Computed values

Q: What does r²SCAN ΔSCF on r²SCAN+rVV10 geometries give for an O atom (in C8H11O2Si; bonded to C and Si; one of 2 alike) of reacted SiPh(OMe)3 (split into C8H11O2Si (on O) and CH3O (on Si)) on dehydrated amorphous SiO₂ with strained, exposed Si sites and 1.4 free OH/nm² (areal coverage of 0.69 per square nanometer) (remark: its lab check passed, but had no case like this; one small patch, and a learned potential made the glass; the surface is metastable, as it has a lower form; other products may be lower)?
A: The O 1s core ionization energy (relative to the vacuum level of the surface with no adsorbate, calibrated using one experimental peak) is 536.99 eV, the ΔE_B(O 1s) relative to the substrate line is -1.18 eV, the O 1s BE shift from the substrate line (initial-state part only) is -1.32 eV and the O 1s XPS shift due to final-state effects, measured from the substrate's own peak is 0.14 eV.